indium antimony telluride (In<sub>3</sub>SbTe<sub>2</sub>) (Immm)
functional: the Boltzmann equation for a metal (r²SCAN, scaled by Ziman's formula, with PBEsol's spin-orbit correction)
phonon-limited resistivity at 77 K by Ziman's formula: 3.88 μΩ cm

ScPb (I41/amd)
functional: the Boltzmann equation for a metal (r²SCAN, scaled by Ziman's formula, with PBEsol's spin-orbit correction)
phonon-limited resistivity at 77 K by Ziman's formula: 5.64 μΩ cm